Crystal & Space group & System & measured & Functional & Result \\
\hline
zincblende GaN & F$\bar{4}$3m & +1.5% isotropic strain within the (001) plane & unstrained GaN (sphalerite, F-43m): refractive index 2.3 (298 K, average between LO phonon and gap (n infinity)); unstrained GaN (zinc blende, F-43m): electronic permittivity 5.35 (single crystal, 300 K) & DFT-PBE & softest optical mode frequency at q = 0 (negative if unstable) 500.6 cm-1; mean high-frequency relative permittivity 6.266; long-wavelength refractive index n$_{∞}$ averaged over polarisation directions 2.503 \\
cubic GeSnO$_{3}$ & Pm$\bar{3}$m & - & - & DFT-PBE & volume per atom 13.5 Å^3/atom \\